First-principles data

Sn2RbCsO3 [R-3m], at 3 GPa by PBEsol (remark: doubtful: two programs disagree under PBEsol) → average electronic part of the relative permittivity 5.698, long-wavelength refractive index n_∞ averaged over polarisation directions 2.387
CdMg3O4 [R-3m] by AM05 → average electronic part of the relative permittivity 3.862, long-wavelength refractive index n_∞ averaged over polarisation directions 1.965, refractive index difference n_e − n_o 0.009
Zn3CdS2Se2 [Amm2] by PBEsol (remark: doubtful) → average electronic part of the relative permittivity 6.897, long-wavelength refractive index n_∞ averaged over polarisation directions 2.626
ZnPb3Se4 [I-42m] by PBEsol (remark: doubtful) → average electronic part of the relative permittivity 8.787, long-wavelength refractive index n_∞ averaged over polarisation directions 2.964
Zn2CdMgTe4 [Cm] by PBEsol (remark: doubtful) → average electronic part of the relative permittivity 8.047, long-wavelength refractive index n_∞ averaged over polarisation directions 2.837
Zn3MgTe4 [P-43m], +3% biaxial strain in the (110) plane by PBEsol (remark: doubtful) → average electronic part of the relative permittivity 8.267, long-wavelength refractive index n_∞ averaged over polarisation directions 2.875
CdMg2BeTe4 [P-42m] by PBEsol → average electronic part of the relative permittivity 6.892, long-wavelength refractive index n_∞ averaged over polarisation directions 2.625, refractive index difference n_e − n_o -0.045
Nb2Cu4TlKS8 [Pm], +2% biaxial strain in the (100) plane by PBEsol → average electronic part of the relative permittivity 6.184, long-wavelength refractive index n_∞ averaged over polarisation directions 2.487
Sr3Al2As4 [C2/c], at 1 GPa by PBEsol (remark: doubtful) → average electronic part of the relative permittivity 9.666, long-wavelength refractive index n_∞ averaged over polarisation directions 3.109
Zn7MgS6O2 [P3m1] by r2SCAN → average electronic part of the relative permittivity 5.089, long-wavelength refractive index n_∞ averaged over polarisation directions 2.256, refractive index difference n_e − n_o 0.046
MgNaBN2 [I-4m2] by AM05 → average electronic part of the relative permittivity 3.018, long-wavelength refractive index n_∞ averaged over polarisation directions 1.737, refractive index difference n_e − n_o 0.237
K2PdS3 [C2/m] by PBEsol (remark: doubtful) → average electronic part of the relative permittivity 9.410, long-wavelength refractive index n_∞ averaged over polarisation directions 3.068